Calculated properties

Within r2SCAN+rVV10, Tl2MnU2Se6 (C2/m, No. 12) is found to have a magnetisation of 0.32 T and a spin polarisation at Fermi level of 100 %. Within DFT (r2SCAN), K3LiCd2F9 (P-3m1) is found to have a magnetisation of 0.052 T and a spin polarisation at Fermi level of -99 %. CuMg2V2O8 (P21/c, No. 14) was studied in DFT (r2SCAN), where its magnetisation equals 0.082 T. Ca2Fe12P7 (Pm, No. 6) was studied in DFT (r2SCAN), where its magnetisation equals 0.007 T and its spin polarisation at Fermi level equals -31 %.